[transition-state theory on optB88-vdW//r2SCAN+rVV10] a-Al2O3 slab with 7.2 surface OH per nm², H2 adsorbed on a full inhibitor layer of pivalic acid (bound by tBuCOOH + OH* → C5H9O2* + H2O; 3.6 per nm²), 1.11 nm² surface unit cell (remark: r2SCAN+rVV10 missed its lab check on layers' densities and losses; one patch of a glass that a learned potential made; the slab has a lower form): 150 °C rate constant for desorption as the intact molecule, as log10(k/s⁻¹) = 12.2, 250 °C rate constant for desorption as the intact molecule, as log10(k/s⁻¹) = 12.1, 350 °C rate constant for desorption as the intact molecule, as log10(k/s⁻¹) = 12.1, 450 °C rate constant for desorption as the intact molecule, as log10(k/s⁻¹) = 12.0
[transition-state theory on optB88-vdW//r2SCAN+rVV10] clean W(110) surface, tetrakis(dimethylamido)hafnium adsorbed on a full inhibitor layer of isopropanol (bound by iPrOH → C3H7O* + ½ H2; 4.0 per nm²), 1.48 nm² surface unit cell (remark: not checked against measurements; with estimated vibrations): 150 °C rate constant for desorption as the intact molecule, as log10(k/s⁻¹) = 9.8, 250 °C rate constant for desorption as the intact molecule, as log10(k/s⁻¹) = 11.6, 350 °C rate constant for desorption as the intact molecule, as log10(k/s⁻¹) = 12.8
[transition-state theory on r2SCAN+rVV10] clean Ru(0001) surface, (2,4-dimethylpentadienyl)(ethylcyclopentadienyl)ruthenium adsorbed on a full inhibitor layer of butanethiol (bound by BuSH → C4H9S* + ½ H2; 5.7 per nm²), less one molecule per cell,, 1.57 nm² surface unit cell (remark: not checked against measurements; with estimated vibrations): 150 °C rate constant for desorption as the intact molecule, as log10(k/s⁻¹) = 12.7
[transition-state theory on optB88-vdW//r2SCAN+rVV10] amorphous Si3N4 with 4.3 NH2 and 4.3 NH per nm², MoO2Cl2 adsorbed on a full inhibitor layer of CF3C2H4SH (bound by CF3C2H4SH + NH2* → C3H4SF3* + NH3; 3.4 per nm²), 1.16 nm² cell (remark: not checked against measurements; one patch of a glass that a learned potential made; the slab has a lower form; with estimated vibrations): 250 °C rate constant for desorption as the intact molecule, as log10(k/s⁻¹) = 11.6, 400 °C rate constant for desorption as the intact molecule, as log10(k/s⁻¹) = 12.7
[transition-state theory on ωB97M-V//r2SCAN+rVV10] H-terminated Si(110) (one H per top-layer Si atom), B2H6 adsorbed, 1.25 nm² surface unit cell (remark: not checked against measurements): 150 °C rate constant for desorption as the intact molecule, as log10(k/s⁻¹) = 12.8
[transition-state theory on HSE06-D3(BJ)//r2SCAN+rVV10] amorphous SiO2 with 4.1 OH per nm², bis(ethylcyclopentadienyl)ruthenium adsorbed on a full inhibitor layer of (dimethylamino)trimethylsilane (bound by SiMe3(NMe2) + H* → SiC3H9* + C2H7N; 2.8 per nm²), 1.45 nm² cell (remark: not checked against measurements; one patch of a glass that a learned potential made; the slab has a lower form; with estimated vibrations): 150 °C rate constant for desorption as the intact molecule, as log10(k/s⁻¹) = 11.3, 250 °C rate constant for desorption as the intact molecule, as log10(k/s⁻¹) = 12.6
[transition-state theory on rev-vdW-DF2//r2SCAN+rVV10] pristine TiN(100), MoO2Br2 adsorbed on a full inhibitor layer of acetic acid (bound by AcOH → C2H3O2* + ½ H2; 5.6 per nm²), 1.78 nm² surface unit cell (remark: not checked against measurements; the adsorbed precursor is ionized, so this holds only at about one per cell; with estimated vibrations): 250 °C rate constant for desorption as the intact molecule, as log10(k/s⁻¹) = 12.1
[transition-state theory on ωB97M-V//r2SCAN+rVV10] amorphous HfO2 with 6.7 × 10¹⁴ F atoms/cm², inhibitor layer of aniline (bound by aniline → aniline*), surface cell area 1.19 nm², 0.8 molecules nm⁻² (remark: r2SCAN+rVV10 missed its lab check on layers' densities and losses; one patch of a glass that a learned potential made; the slab has a lower form): 150 °C rate constant for desorption as the intact molecule, as log10(k/s⁻¹) = 0.5, 250 °C rate constant for desorption as the intact molecule, as log10(k/s⁻¹) = 3.8, 350 °C rate constant for desorption as the intact molecule, as log10(k/s⁻¹) = 6.0, 450 °C rate constant for desorption as the intact molecule, as log10(k/s⁻¹) = 7.6
[transition-state theory on optB88-vdW//r2SCAN+rVV10] clean Mo(110) surface, H2 adsorbed on a full inhibitor layer of ethanol (bound by EtOH → C2H5O* + ½ H2; 5.9 per nm²), 1.54 nm² surface unit cell (remark: r2SCAN+rVV10 missed its lab check on layers' densities and losses; the reference surface relaxed to a lower form): 150 °C rate constant for desorption as the intact molecule, as log10(k/s⁻¹) = 11.8, 250 °C rate constant for desorption as the intact molecule, as log10(k/s⁻¹) = 11.8, 350 °C rate constant for desorption as the intact molecule, as log10(k/s⁻¹) = 11.8, 450 °C rate constant for desorption as the intact molecule, as log10(k/s⁻¹) = 11.7
[transition-state theory on optB88-vdW//r2SCAN+rVV10] (2×1)-reconstructed Si0.5Ge0.5(100) with each dimer atom capped by one H, Ge2H6 adsorbed, 1.22 nm² surface unit cell (remark: not checked against measurements; one random arrangement of the alloy): 150 °C rate constant for desorption as the intact molecule, as log10(k/s⁻¹) = 11.5, 250 °C rate constant for desorption as the intact molecule, as log10(k/s⁻¹) = 12.4, 350 °C rate constant for desorption as the intact molecule, as log10(k/s⁻¹) = 12.9
[transition-state theory on HSE06-D3(BJ)//r2SCAN+rVV10] Cu2O(100) with 5.6×10¹⁴ cm⁻² bridging OH (copper native oxide model), H2 adsorbed on a full inhibitor layer of ethanol (bound by EtOH + OH* → C2H5O* + H2O; 5.6 per nm²), 1.43 nm² surface unit cell (remark: r2SCAN+rVV10 missed its lab check on layers' densities and losses): 150 °C rate constant for desorption as the intact molecule, as log10(k/s⁻¹) = 11.9, 250 °C rate constant for desorption as the intact molecule, as log10(k/s⁻¹) = 11.9, 350 °C rate constant for desorption as the intact molecule, as log10(k/s⁻¹) = 11.8, 450 °C rate constant for desorption as the intact molecule, as log10(k/s⁻¹) = 11.8